First-principles data

SrZnBiH in P3m1, (11-20) surface, 9.0 Å film
functional: r²SCAN
E$_{vac}$ − E$_{CBM}$: 2.8 eV

Zr2NbPd in P4/mmm, (110) surface, 9.5 Å film
functional: r2SCAN+SOC
remark: doubtful: it includes the strain energy of another functional's geometry
surface energy γ: 1.9 J/m^2

NaLi$_{2}$Rh$_{3}$S$_{6}$ in R$\bar{3}$, rhombohedral
functional: HSE06
B$_{0}$: 77 GPa

CsP2H3O6 in P-1, S substituting for P (site 2 of 2), 1 in 4
functional: HSE06
theoretical HOMO-LUMO energy gap ΔE$_{HL}$: 2.419 eV
total spin magnetic moment of the cell: 1 μ_B
maximum local spin moment: 0.100 μ_B

Pd$_{2}$Co$_{8}$Ni in C2/m, monoclinic
functional: PBEsol
net magnetic moment μ: 1.3 μB per atom

Ti$_{6}$Al$_{2}$C(111) slab in Fm$\bar{3}$m, cubic, 14.1 Å thick
functional: HSE06
remark: doubtful: it includes the strain energy of another functional's geometry
surface energy γ: 1.8 J/m^2

Zr$_{3}$GeSi in C2/m, monoclinic, In on the Si site, substitution level 1/6
functional: PBEsol
N(E) within ~0.4 eV of E$_{F}$: 0.718 states/eV per atom

In$_{6}$GaSb$_{7}$ in C2/m, monoclinic, Zn on the In site (site 1 of 3), substitution level 1/18
functional: LDA
N(E) within ~0.4 eV of E$_{F}$: 0.579 states/eV per atom

Ra$_{2}$CaBi$_{2}$ in Cc, monoclinic, Sr on the Ra site (5-fold site), substitution level 1/12
functional: PET-MAD-S 1.6 (machine-learned potential)
ΔE$_{sub}$: -0.1 eV

Nb10Si6C in P-31m, neutral Si vacancy, 34-atom cell
functional: HSE06
N(E) within ~0.4 eV of E$_{F}$: 0.374 states/eV per atom

Ag$_{2}$AsS$_{3}$(010) slab in Imm2, orthorhombic, 17.1 Å thick
functional: HSE06
theoretical band gap: 0.0 eV

Na2MgSnSe4 in I-4, (100) surface, 6.9 Å film
functional: LDA
E$_{vac}$ − E$_{CBM}$: 4.0 eV

NiAl$_{5}$(10$\bar{1}$0) slab in P$\bar{3}$m1, trigonal, 9.8 Å thick
functional: MS0
vacuum work function: 4.0 eV

Ti$_{2}$VC$_{2}$(001) slab in C2/m, monoclinic, 22.1 Å thick
functional: r²SCAN
vacuum work function: 2.9 eV

MnNi$_{5}$(010) slab in Cmmm, orthorhombic, 15.7 Å thick
functional: r²SCAN
remark: doubtful
vacuum work function: 4.6 eV

Y$_{2}$AuIn$_{8}$ in Cmmm, orthorhombic, neutral Y antisite on the In site (site 3 of 3), 33-site supercell
functional: SG4
N(E) within ~0.4 eV of E$_{F}$: 0.431 states/eV per atom